DFT results

compound  space group  method  result
Ag5Ge  Amm2  PET-OMat-S (machine-learned potential)  highest zone-centre vibration of the computed cell 157.2 cm⁻¹
K2RbBiF6  R3  HSE06+BSE  binding energy of the lowest direct exciton 2.076 eV; energy of the lowest bright exciton 4.183 eV; refractive index at 589 nm with excitons 1.614